DFT-PBE run on Nb₅S₈ (R3m) finished: density = 4.96 g/cm³, energy above competing phases = 19 meV/atom, cohesive energy = 5.71 eV/atom, states at Fermi level = 0.47 per eV per atom
r²SCAN+rVV10 run on TlCuS (P4/nmm) finished: density = 8.11 g/cm³, cohesive energy = 3.52 eV/atom
DFT-PBE run on spinel MgV₂O₄ (Fd-3m) finished: density = 4.23 g/cm³, energy above competing phases = -7 meV/atom, cohesive energy = 5.94 eV/atom; vs measured: density = 4.246 g/cm³ (spinel, X-ray density)
r²SCAN+U run on CrVO4 (Pnc2) finished: density = 4.73 g/cm³
r²SCAN+U run on cubic perovskite TlMnCl3 (Pm-3m) finished: density = 4.78 g/cm³, energy above competing phases = 15 meV/atom; vs measured: TlMnCl3 (phase not stated): density = 4.76 g/cm³ (immersion in toluene)
DFT-r2SCAN run on PbRuO₃ (Imma) finished: density = 9.56 g/cm³, energy above competing phases = 101 meV/atom, cohesive energy = 4.66 eV/atom, states at Fermi level = 0.30 per eV per atom
DFT-r2SCAN run on Tl2TeCl6 (Fm-3m) finished: density = 4.76 g/cm³, energy above competing phases = -42 meV/atom, cohesive energy = 2.55 eV/atom
r²SCAN+U run on Ba₂AgMoO₆ (P4/mnc) finished: density = 6.59 g/cm³, energy above competing phases = 62 meV/atom, states at Fermi level = 0.12 per eV per atom
r²SCAN+rVV10 run on Rb₂TaNF₄ (P4mm) finished: density = 4.74 g/cm³, energy above competing phases = 103 meV/atom, cohesive energy = 5.09 eV/atom
PBE+U run on AcFeO₃ (Pnma) finished: density = 8.44 g/cm³
r²SCAN+rVV10 run on Pb₃Bi₂Sn₃S₉ (R3m) finished: density = 6.46 g/cm³, energy above competing phases = 48 meV/atom, cohesive energy = 3.60 eV/atom
DFT-r2SCAN run on La₃YO₆ (Pm) finished: density = 6.35 g/cm³, energy above competing phases = 32 meV/atom, cohesive energy = 6.99 eV/atom
r²SCAN+rVV10 run on K2CuAuCl6 (C2/m) finished: density = 3.53 g/cm³, energy above competing phases = 65 meV/atom, cohesive energy = 3.03 eV/atom
DFT-r2SCAN run on NaGdCu₆O₈ (Pm-3) finished: density = 6.72 g/cm³, energy above competing phases = 15 meV/atom, cohesive energy = 4.50 eV/atom
r²SCAN+U run on NaMoO₂ (R-3m) finished: density = 5.35 g/cm³, energy above competing phases = -84 meV/atom
DFT-r2SCAN run on EuAuGe (Imm2) finished: density = 10.48 g/cm³, energy above competing phases = -22 meV/atom, cohesive energy = 3.97 eV/atom, states at Fermi level = 0.45 per eV per atom
DFT-PBE run on ThUIr₂Ge₄ (Immm) finished: density = 11.99 g/cm³, energy above competing phases = 29 meV/atom, cohesive energy = 5.88 eV/atom, states at Fermi level = 0.55 per eV per atom
DFT-r2SCAN run on LiRhB (P6₃/mmc) finished: density = 4.97 g/cm³, cohesive energy = 4.59 eV/atom, states at Fermi level = 0.26 per eV per atom
DFT-r2SCAN run on TiGeSb (P4/nmm) finished: density = 7.13 g/cm³, energy above competing phases = -3 meV/atom, cohesive energy = 4.15 eV/atom, states at Fermi level = 0.41 per eV per atom
r²SCAN+U run on Cs6V2Br5F7 (P4/mmm) finished: density = 4.45 g/cm³, energy above competing phases = 36 meV/atom
DFT-PBE run on GdPt₄In (F-43m) finished: density = 15.53 g/cm³, energy above competing phases = -12 meV/atom, cohesive energy = 5.50 eV/atom, states at Fermi level = 0.61 per eV per atom
r²SCAN+U run on NaV2O4 (Pnma) finished: density = 4.42 g/cm³, energy above competing phases = -4 meV/atom
DFT-PBE run on sodium aluminum iodide (P-42c) finished: density = 2.91 g/cm³, energy above competing phases = 15 meV/atom, cohesive energy = 2.53 eV/atom
DFT-r2SCAN run on VMo2B6 (R-3m) finished: density = 6.56 g/cm³, energy above competing phases = 1 meV/atom, cohesive energy = 6.45 eV/atom, states at Fermi level = 0.31 per eV per atom
DFT-r2SCAN run on Ca2LaAu (Pmn21) finished: density = 5.24 g/cm³, energy above competing phases = 43 meV/atom, cohesive energy = 3.33 eV/atom, states at Fermi level = 1.07 per eV per atom
DFT-r2SCAN run on calcium carbonate (P6₃22) finished: density = 2.68 g/cm³, energy above competing phases = 12 meV/atom, cohesive energy = 6.05 eV/atom; vs measured: CaCO3 (R-3c): cohesive energy = 2849.3 kJ/mol (298 K, standard enthalpy of atomisation); CaCO3 (calcite, R-3c): density = 2.72 g/cm³ (specific gravity)
DFT-PBE run on Tl₂SnS₃ (Cmcm) finished: density = 5.83 g/cm³, energy above competing phases = 8 meV/atom, cohesive energy = 3.13 eV/atom; vs measured: Tl2SnS3 (monoclinic, C2/m): density = 6.27 g/cm³
DFT-r2SCAN run on Y₃CoGe₇ (Amm2) finished: density = 6.51 g/cm³, cohesive energy = 4.58 eV/atom, states at Fermi level = 0.32 per eV per atom
r²SCAN+rVV10 run on Lu₂CdTe₄ (Fd-3m) finished: density = 6.85 g/cm³, energy above competing phases = 10 meV/atom, cohesive energy = 4.18 eV/atom
DFT-r2SCAN run on ScReMn (Imma) finished: density = 9.71 g/cm³, energy above competing phases = 32 meV/atom, cohesive energy = 5.18 eV/atom, states at Fermi level = 0.77 per eV per atom
DFT-r2SCAN run on KMnFeAs₂ (Cccm) finished: density = 4.37 g/cm³, energy above competing phases = -37 meV/atom, cohesive energy = 3.43 eV/atom
DFT-r2SCAN run on Ni₃GaAl (R-3m) finished: density = 7.88 g/cm³, energy above competing phases = 42 meV/atom, cohesive energy = 4.52 eV/atom, states at Fermi level = 0.56 per eV per atom